{"compound": "Cl_O defect in amorphous InGaZnO4 with a low mass density of 5.24 g cm⁻³", "system": "O site, originally CN = 3 with r(O–Ga) = 1.84, 1.84 Å and r(O–Zn) = 2.04 Å", "method": "HISS", "remark": "a learned potential made the glass; not checked against measurements; one site in one model", "Fermi level, counted upwards from the conduction band minimum, at which the ion takes two electrons and parts into a neutral O vacancy and a distant ion (charge +1) [eV]": -0.13}
{"compound": "substitutional F at the O site in a-InGaZnO with In:Ga:Zn = 2:1:1", "system": "mean of the values at the individual sites", "method": "HSE06", "remark": "a learned potential made the glass; not checked against measurements", "Fermi level, counted upwards from the conduction band minimum, at which the ion takes two electrons and parts into a neutral O vacancy and a distant ion (charge +1) [eV]": 0.68}